First-principles data

TaV2Rh3Ni6 (C2/m), +4.5% biaxial strain in the (100) plane
functional: HISS
computed band gap: 0.00 eV

cobalt gallium carbide Co5GaC2 (No. 71), (001) in-plane biaxial strain of +1%
functional: HSE06 hybrid DFT
computed band gap: 0.00 eV